Simulation summary

Within ωB97M-V/SMD//B3LYP-D4, the intermediate in the aqueous cleavage of the Si-B bond of SiH2(OH)-BH3⁻ (a cluster model of boron-doped silicon) by HF with H3O⁺ (3 further explicit waters, etchant at 1 mol/L, its parts already together, direct path with no adduct; at this point: with the bond whole) is found to have a Si-B Wiberg bond order (bond to the leaving group) of 0.36, an intrinsic atomic orbital charge on the central Si of 1.24 e and an intrinsic atomic orbital charge on the leaving B of -0.36 e.